Compound  Space group  System  Theory  Remark  A_iso(²⁹Si) [MHz]  ²⁹Si anisotropic hyperfine parameter b (with A∥ = a + 2b) [MHz]
4H-silicon carbide  P63mc, no. 186  nitrogen–oxygen complex (N_{i}–O_{i}), 4H polytype, charge 0, spin 1/2, about Cs symmetry, nucleus: Si with 1 O at 1.81 Å, 1 N at 1.83 Å and 3 C at 1.88 to 1.92 Å, 1.83 Å from the atom with the most spin  r²SCAN on HSE06 geometries  this charge is never the stable one; the isotropic part lacks core polarization  20.4  0.72
diamond cubic silicon  Fd-3m, no. 227  gold–carbon complex (Au_{Si}–C_{i}), charge 0, spin 3/2, about Cs symmetry, nucleus: Si with 1 C at 1.83 Å, 3 Si at 2.32 to 2.50 Å and 1 Au at 2.48 Å, 1.83 Å from the atom with the most spin  HSE06  a state with opposed spins is lower; the ground state is unsure; the isotropic part lacks core polarization  14.7  -5.85
beta-silicon nitride  -  carbon–phosphorus complex (CSi–PSi), charge 0, spin 1/2, about C1 symmetry, nucleus: Si with 4 N at 1.72 to 1.74 Å, 2.52 Å from the atom with the most spin  r²SCAN on HSE06 geometries  the isotropic part lacks core polarization  -75.6  -3.98